Task: estimate the ωB97M(2)//PBE0-D3(BJ) result for the gas-phase reaction HfBr4 + H2O → HfBr3(OH) + HBr (remark: not checked against measurements; the barrier from the reactants' complex may be much higher).
Answer: enthalpy of activation, ΔH‡, at T = 298 K for a single step, with separated reactants as the zero of enthalpy 22.7 kJ/mol

Q: What does B2GP-PLYP-D3(BJ)//ωB97X-D3(BJ) give for the gas-phase dissociative electron attachment e⁻ + InMe(nPr) → In(nPr) + CH3⁻ (remark: not checked against measurements)?
A: The thermochemical threshold at 0 K is 1.10 eV.

Task: estimate the r2SCAN result for the I2 stacking fault on (0001) in a random wurtzite Zn0.833Cd0.167O alloy (without solute segregation) (remark: this method missed its lab check).
Answer: stacking fault energy (SFE) 69.7 mJ/m²

Q: What does LAK give for Fe4 La1 P12 (Im-3, #204) (r²SCAN geometry)?
A: The G/A (ballistic) across (001) is 0.194 ×10¹⁵ S/m², the G/A (ballistic) across (110) is 0.205 ×10¹⁵ S/m² and the G/A (ballistic) across (111) is 0.214 ×10¹⁵ S/m².

Task: estimate the optB86b-vdW result for a bilayer of MoSSe (S-Mo-Se from the bottom) in AbA CaC stacking (sites lettered from the bottom, anions in capitals) (remark: not checked against measurements).
Answer: potential step (top vacuum minus bottom vacuum) 1446.0 mV, interlayer shear mode (SM) frequency for rigid layers 17.9 1/cm and interlayer breathing mode of rigid layers 31.9 1/cm

Q: What does binary-encounter-Bethe (BEB) theory on Hartree-Fock orbitals with an ωB97M-V threshold give for gaseous MnF4 (name: manganese tetrafluoride) (remark: not checked against measurements; its ionization threshold is unsure; Hartree-Fock's electronic state may differ from DFT's)?
A: The total electron impact ionisation cross-section at 200 eV is 5.95 Å², the total electron impact ionisation cross-section at 500 eV is 4.15 Å² and the total electron impact ionisation cross-section at 1000 eV is 2.71 Å².

Task: estimate the r2SCAN ΔSCF on HSE06 geometries result for a Si atom (bonded to 3 N at 1.76 to 1.80 Å and 1 Si at 2.42 Å; 1.6 Å from the defect's centre; 5.9 Å into the amorphous Si3N4 from the interface) at an N vacancy (charge +1; 4.6 Å into the amorphous Si3N4 from the interface) in a stack of SiO2 on Si3N4 (remark: atoms' shifts narrowly missed their lab check; one small model of the interface; the frozen core made Si's shifts 12% too large in test molecules).
Answer: Si 2p chemical shift relative to the same atom in the absence of the defect -0.14 eV

Q: What does RPBE on r2SCAN+rVV10 geometries give for GaSe monolayer, free-standing, with one top-side Se point vacancy and one Ru atom (remark: not checked against measurements; a trap on the path costs more to leave; from below, a trap on the path costs more to leave; the highest hop lies on one face, not in the crossing; assumes that the spin changes freely; leaving the opening costs more)?
A: The top-to-bottom penetration barrier (Eb) from the as-landed adsorbed state is 2.67 eV and the penetration barrier from below, relative to the landing site is 0.11 eV.

Q: What does PBE0-D3(BJ)//ωB97X-D3(BJ) give for the dipolar dissociation (DD) channel e⁻ + Si2H5(NiPr2) → [SiH3]⁻ + [SiH2(NiPr2)]⁺ + e⁻ (gas phase) (parent molecule: (diisopropylamino)disilane) (remark: not checked against measurements)?
A: The thermochemical threshold at 0 K is 7.79 eV.

Q: What does r2SCAN-D4//ωB97X-D3(BJ) give for the reaction Ru(CO)(N2)(g) + e⁻ → Ru(CO)⁻(g) + N2(g) (remark: not checked against measurements)?
A: The thermochemical threshold at 0 K is -0.11 eV.

Task: estimate the B2GP-PLYP-D3(BJ)//ωB97X-D3(BJ) result for the gas-phase dissociative electron attachment e⁻ + Et2O → CH3CHOCH2CH3 + H⁻ (parent molecule: diethyl ether) (remark: not checked against measurements).
Answer: thermochemical threshold at 0 K 3.41 eV

Task: estimate the harmonic transition-state theory on rev-vdW-DF2 result for the reaction Mo((CH3)3CNH)N* → Mo((CH3)3CN)N* + H* on Mo/N-terminated β-Mo2N(001) (remark: this method missed its lab check on barriers; the program warned about an electronic state).
Answer: log10(k_rev/s⁻¹) at 300 °C, per site at unit coverages 2.2

Q: What does a collision-limit estimate on ωB97M(2)//PBE0-D3(BJ) give for the gas-phase reaction GeH3(NEtMe) → GeH3 + NEtMe (remark: not checked against measurements)?
A: The log10 of the upper-bound first-order rate constant (s⁻¹) in the high-pressure limit at 200 °C is -14.4, the log10 of the upper-bound first-order rate constant (s⁻¹) in the high-pressure limit at 300 °C is -8.6 and the log10 of the upper-bound first-order rate constant (s⁻¹) in the high-pressure limit at 400 °C is -4.6.

Task: estimate the detailed balance with unit sticking on rev-vdW-DF2 result for Mo((CH3)3CN)2(N(CH3)2)2 adsorbed on Si-terminated tetragonal MoSi2(112) (remark: this method missed its lab check on binding energies).
Answer: log10 of the desorption rate constant in s⁻¹ at 200 °C -8.6, log10 of the desorption rate constant in s⁻¹ at 300 °C -3.1 and log10 of the desorption rate constant in s⁻¹ at 400 °C 0.7

Q: What does vdW-DF2 give for CF on p(2×2)-O/Ir(111), 0.25 ML O in fcc hollows (associative (non-dissociative) adsorption at 0.98 nm⁻²) (remark: not checked against measurements; at best metastable, as a reacted form is lower in r2SCAN+rVV10; a bond of the surface opens)?
A: The energy of adsorption, negative when adsorption is favorable is -4.55 eV.

Task: estimate the PBEsol + harmonic transition-state theory on rescaled r2SCAN geometries and vibrations result for migration of the O interstitial in V (Im-3m, #229) (H2O and H2 partial pressures of 1 bar each, dilute-solution approximation, compound formation neglected) (remark: the same calculation in r2SCAN missed its lab check on diffusivities; run without spin, though r2SCAN would give the crystal moments; beyond the dilute limit, so only a formal value).
Answer: log10 permeability in atoms/(m·s) at 100 °C 31.4, log10 permeability in atoms/(m·s) at 400 °C 26.5 and log10 permeability in atoms/(m·s) at 800 °C 24.4